Computed values

β-gallia, (F_O + Ge_Ga) complex, charge state 0, O site with 3 Ga neighbours at 1.84–1.94 Å and Ga site with 4 O neighbours at 1.84–1.87 Å by DFT (r2SCAN) (remark: such values missed their lab check) → initial-state ΔBE(O 1s) vs. defect-free crystal (single atom at r = 2.4 Å from defect center) 0.24 eV, initial-state ΔBE(O 1s) vs. defect-free crystal (single atom at r = 2.5 Å from defect center) -0.07 eV, initial-state ΔBE(O 1s) vs. defect-free crystal (single atom at r = 2.7 Å from defect center) 0.03 eV, initial-state ΔBE(O 1s) vs. defect-free crystal (single atom at r = 2.8 Å from defect center) 0.04 eV, oxygen 1s initial-state core-level shift (CLS) in binding energy with respect to the pristine crystal, for the one atom with the lower value among 2 inequivalent types 3.0 Å from the center of the defect 0.03 eV, initial-state O 1s core-level binding energy shift relative to the pristine crystal, averaged over 2 atoms at 3.0 Å from the defect center (higher value of 2 inequivalent site types at that distance) 0.21 eV
unfunctionalized GaN(10-10), ordered monolayer of the carboxylic acid C7H5F9O2 (R-COOH → RCOO* + H*, R = 1H,1H,2H,2H-perfluorohexyl, H* on a surface anion), areal density 2.03 nm⁻², 1-molecule supercell by rev-vdW-DF2 (remark: this kind of calculation missed its lab check; such tilts were far too large) → chain tilt with respect to the substrate normal 81 degrees
α-quartz SiO2(0001) surface with 9.7 geminal silanols/nm², band of the rock of CH3 bonded to Si (mixed with the antisymmetric Si-C stretch of CH3 bonded to Si; the 2nd highest in wavenumber of 3 such; 2 modes per cell) at the reacting site after the step O-H* + SiMe3(NMe2) → O-SiMe3* + HNMe2, supercell cross-section 1.4 nm² by r2SCAN+rVV10 (remark: not checked against measurements; the product may have lower forms) → infrared intensity I⊥ (per cell, field perpendicular to the surface plane) 5.7 km/mol
the reaction cyclo[CCHCHCHCH]* + O* → cyclo[CCCHCHCH]* + OH* on Rh(100) by harmonic transition-state theory on r2SCAN+rVV10//rev-vdW-DF2 (remark: the same calculation in rev-vdW-DF2 missed its lab check on barriers) → lg(kf/s⁻¹) at 200 °C, site-normalised, unit coverages 0.8, lg(kf/s⁻¹) at 300 °C, site-normalised, unit coverages 2.8, lg(kf/s⁻¹) at 400 °C, site-normalised, unit coverages 4.2, common logarithm of the rate constant of the back reaction in s⁻¹ per site, at 300 °C and unit coverages 3.8
unfunctionalized ZrN(100), ordered monolayer of the amine C18H39N (R-NH2 → RNH2*, R = octadecyl) by BEEF-vdW on rev-vdW-DF2 geometries (remark: not checked against measurements; a small difference, which magnifies errors) → incremental reaction energy per added molecule (3.18 → 3.82 nm⁻², negative if exothermic) -1.8 eV, incremental reaction energy per added molecule (3.82 → 4.77 nm⁻², negative if exothermic) -2.3 eV
Ru (ruthenium metal) [P63/mmc], (0001) cleavage with Ta replacing Ru atoms at the fracture plane, Ta coverage of the plane 15.79 atoms nm⁻² or 1 per primitive 1×1 cell, no net cell charge, cleavage through a 2.13 Å interlayer gap by DFT (r2SCAN) (remark: may be of another magnetic state) → tensile stress across the cleavage plane when rigidly opened by 2.2 Å 8.14 GPa
diamond cubic Si [Fd-3m], Pt on Si's site next to Te on Si's site, charge +1, spin 1/2, about Cs symmetry, nucleus: Si with 4 Si at 2.34 to 2.36 Å, 5.92 Å from the atom with the most spin by DD-PBE0 on HSE06 geometries → net spin within the atom's Voronoi cell 0.015 electrons
gaseous C2H, name: ethynyl radical by binary-encounter-Bethe (BEB) theory on G0W0 levels//ωB97X-D3(BJ) (remark: not checked against measurements) → electron-impact ionisation rate coefficient for Maxwellian electrons at kT = 2 eV 7.2e-17 m³/s, electron-impact ionisation rate coefficient for Maxwellian electrons at kT = 3 eV 7.1e-16 m³/s, electron-impact ionisation rate coefficient for Maxwellian electrons at kT = 5 eV 5.1e-15 m³/s, electron-impact ionisation rate coefficient for Maxwellian electrons at kT = 10 eV 2.8e-14 m³/s